Calculated properties

Task: estimate the ωB97M-V//ωB97X-D3(BJ) result for the gas-phase proton-transfer reaction IrF$_6$ + PH$_3$ → Ir(PH$_2$)F$_5$ + HF (remark: this method missed its lab check on transition metals' reaction enthalpies; spin-contaminated; a ground state's spin is unsure; a species has a lower, rearranged form; strong spin-orbit coupling is left out).
Answer: enthalpy change from reactants to products at 298 K -90.3 kJ/mol, reaction Gibbs free energy (T = 100 °C, p = 1 bar) -100.2 kJ/mol, reaction Gibbs free energy (T = 200 °C, p = 1 bar) -102.8 kJ/mol, reaction Gibbs free energy (T = 300 °C, p = 1 bar) -105.5 kJ/mol and reaction Gibbs free energy (T = 400 °C, p = 1 bar) -108.3 kJ/mol

Task: estimate the PBE0-D3(BJ)//ωB97X-D3(BJ) result for the metathesis reaction MoBr$_4$ + SiH$_2$I$_2$ → MoBr$_3$I + SiH$_2$BrI in the gas phase (remark: not checked against measurements).
Answer: enthalpy change from reactants to products at 298 K -9.4 kJ/mol

Task: estimate the ωB97M-V//ωB97X-D3(BJ) result for the gas-phase oxidative addition RhH(PF3)3 + Si2H6 → RhH(SiH3)2(PF3)3 (remark: this method missed its lab check on transition metals' reaction enthalpies).
Answer: enthalpy change from reactants to products at 298 K -139.2 kJ/mol, reaction Gibbs free energy (T = 100 °C, p = 1 bar) -67.6 kJ/mol, reaction Gibbs free energy (T = 200 °C, p = 1 bar) -48.1 kJ/mol, reaction Gibbs free energy (T = 300 °C, p = 1 bar) -28.8 kJ/mol and reaction Gibbs free energy (T = 400 °C, p = 1 bar) -9.6 kJ/mol

Task: estimate the PW6B95-D3(BJ)//ωB97X-D3(BJ) result for the gas-phase ligand exchange MoH2(EtCp)2 + SiH2Cl2 → MoH(EtCp)2Cl + SiH3Cl (remark: not checked against measurements).
Answer: enthalpy change from reactants to products at 298 K 22.2 kJ/mol

Q: What does PBE0-D3(BJ)//ωB97X-D3(BJ) give for the gas-phase ligand exchange Ti(CH3)2Cp2 + AlCl3 → Ti(CH3)2CpCl + AlCpCl2 (remark: not checked against measurements)?
A: The enthalpy change from reactants to products at 298 K is 19.0 kJ/mol.

Q: What does PW6B95-D3(BJ)//ωB97X-D3(BJ) give for the metathesis reaction MoHCl$_3$ + SiH$_4$ → MoH$_2$Cl$_2$ + SiH$_3$Cl in the gas phase (remark: not checked against measurements)?
A: The enthalpy change from reactants to products at 298 K is 59.0 kJ/mol.

Task: estimate the ωB97M-V//ωB97X-D3(BJ) result for the reaction Ir(C5H5)(cod) + N$_2$H$_4$ → Ir(NH$_2$NH)(cod) + C5H6 in the gas phase (cod: 1,5-cyclooctadiene) (remark: this method missed its lab check on transition metals' reaction enthalpies).
Answer: enthalpy change from reactants to products at 298 K 149.6 kJ/mol, reaction Gibbs free energy (T = 100 °C, p = 1 bar) 145.1 kJ/mol, reaction Gibbs free energy (T = 200 °C, p = 1 bar) 143.6 kJ/mol, reaction Gibbs free energy (T = 300 °C, p = 1 bar) 142.1 kJ/mol and reaction Gibbs free energy (T = 400 °C, p = 1 bar) 140.5 kJ/mol

Q: What does PBE0-D3(BJ)//ωB97X-D3(BJ) give for the gas-phase silylation reaction WBr5 + SiHCl3 → W(SiCl3)Br4 + HBr (remark: not checked against measurements; strong spin-orbit coupling is left out)?
A: The enthalpy change from reactants to products at 298 K is 69.0 kJ/mol.

Task: estimate the r²SCAN-D4//ωB97X-D3(BJ) result for the metathesis reaction NbH$_2$F$_3$ + AlH$_3$ → NbH$_3$F$_2$ + AlH$_2$F in the gas phase (remark: not checked against measurements).
Answer: enthalpy change from reactants to products at 298 K -46.4 kJ/mol

Q: What does PBE0-D3(BJ)//ωB97X-D3(BJ) give for the gas-phase proton-transfer reaction Ta(CH$_3$)(NH$_2$)$_2$Cl$_2$ + NH$_3$ → Ta(NH$_2$)$_3$Cl$_2$ + CH$_4$ (remark: the same calculation in ωB97M-V missed its lab check on transition metals' reaction enthalpies)?
A: The enthalpy change from reactants to products at 298 K is -104.4 kJ/mol.

Q: What does CCSD(T)//ωB97X-D3(BJ) give for the gas-phase proton-transfer reaction Hf(CH$_3$O)$_4$ + HCOOH → Hf(CH$_3$O)$_3$(HCOO) + CH$_3$OH (remark: the same calculation in ωB97M-V missed its lab check on transition metals' reaction enthalpies)?
A: The enthalpy change from reactants to products at 298 K is -36.0 kJ/mol.

Q: What does PW6B95-D3(BJ)//ωB97X-D3(BJ) give for the gas-phase proton-transfer reaction Si(CH$_3$)$_3$(NH$_2$) + NH$_3$ → Si(CH$_3$)$_2$(NH$_2$)$_2$ + CH$_4$?
A: The enthalpy change from reactants to products at 298 K is -68.4 kJ/mol.

Task: estimate the PW6B95-D3(BJ)//ωB97X-D3(BJ) result for the metathesis reaction GeCl$_4$ + BBr$_3$ → GeBrCl$_3$ + BBr$_2$Cl in the gas phase (remark: not checked against measurements).
Answer: enthalpy change from reactants to products at 298 K -18.6 kJ/mol

Task: estimate the PBE0-D3(BJ)//ωB97X-D3(BJ) result for the gas-phase proton-transfer reaction Sn(CH$_3$)$_2$(OH)$_2$ + H$_2$O → Sn(CH$_3$)(OH)$_3$ + CH$_4$.
Answer: enthalpy change from reactants to products at 298 K -43.2 kJ/mol

Q: What does ωB97M-V//ωB97X-D3(BJ) give for the metathesis reaction In(C$_2$H$_5$)$_2$Cl + Zn(C$_2$H$_5$)$_2$ → In(C$_2$H$_5$)$_3$ + Zn(C$_2$H$_5$)Cl in the gas phase (remark: not checked against measurements)?
A: The enthalpy change from reactants to products at 298 K is 4.1 kJ/mol, the reaction Gibbs free energy (T = 100 °C, p = 1 bar) is 10.4 kJ/mol, the reaction Gibbs free energy (T = 200 °C, p = 1 bar) is 12.2 kJ/mol, the reaction Gibbs free energy (T = 300 °C, p = 1 bar) is 14.1 kJ/mol and the reaction Gibbs free energy (T = 400 °C, p = 1 bar) is 16.1 kJ/mol.

Task: estimate the CCSD(T)//PBE0-D3(BJ) result for the gas-phase reaction CoF2 + H2 → CoHF + HF (remark: not checked against measurements; the program warned about an electronic state).
Answer: reaction enthalpy change, ΔH$_{rxn}$ (298 K) 95.8 kJ/mol